First-principles data

Ru2AlGe2 in P4/mmm by DFT-r2SCAN → net magnetization 0.0 Bohr magnetons per atom
SrCa2Pd in Cmcm by DFT-r2SCAN → net magnetization 0.0 Bohr magnetons per atom
La2Ru2Al in Immm by DFT-r2SCAN → net magnetization 0.0 Bohr magnetons per atom
B2 potassium bromide by DFT-r2SCAN → net magnetization 0.0 Bohr magnetons per atom
YAcUO6 in P3m1 by DFT-r2SCAN → net magnetization 0.0 Bohr magnetons per atom
Re3Pd2 in P-3m1 by BEEF-vdW → net magnetization 0.0 Bohr magnetons per atom
YCuO3 in P6_3/mmc by DFT-r2SCAN → net magnetization 0.0 Bohr magnetons per atom
Pd2Si in P-62m by DFT-r2SCAN → net magnetization 0.0 Bohr magnetons per atom